First-principles data

We ran r2SCAN on r2SCAN+rVV10 geometries on 2H-MoTe2 (space group P63/mmc) with Re replacing 2% of the Mo atoms (2.6×10²⁰ cm⁻³) (no SOC, bulk layered, periodic neutral dopants at the undoped r2SCAN+rVV10 lattice constants, mm2 site) (remark: not checked against measurements; another form is close in energy, and other methods may prefer it) and found that its calculated mean energy of the majority-spin impurity band in the gap (above the valence band edge) is 0.52 eV, its calculated bottom of the majority-spin impurity band in the gap (above the valence band edge) is 0.48 eV, its calculated top of the majority-spin impurity band in the gap (above the valence band edge) is 0.53 eV, its filling of the majority-spin impurity band in the gap is 100 %, its share on Re of the majority-spin impurity band in the gap is 25 % and its share on Re's neighbors of the majority-spin impurity band in the gap is 10 %.